DFT results

We ran r2SCAN+U on NaNpO₂(OH)₂ (No. 19) and found that its nearest-neighbour O–H distance is 0.97 Å, its nearest-neighbour Np–O distance is 1.87 Å and its nearest-neighbour Na–O distance is 2.32 Å.